Q: What does TM give for La_{Ca} (9-fold site) in CdCu₂Ca₅ [Fmmm] (substituted fraction x = 1/20)?
A: The near-Fermi-level density of states (DOS, window half-width ≈ 0.4 eV) is 0.768 states/eV per atom.

Task: estimate the r²SCAN+SOC result for LaCa₅N₄(010) surface [C2/m] (7.2 Å slab).
Answer: near-Fermi-level density of states (DOS, window half-width ≈ 0.2 eV) 0.277 states/eV per atom

Task: estimate the PBEsol result for the (11-20) surface of RuNiCu2 [R3m] (6.4 Å film).
Answer: surface energy per unit area 2.41 J/m²

Task: estimate the r2SCAN result for ZnRhTi(11-20) surface [P-3m1] (6.5 Å slab).
Answer: E_vac − EF 4.33 eV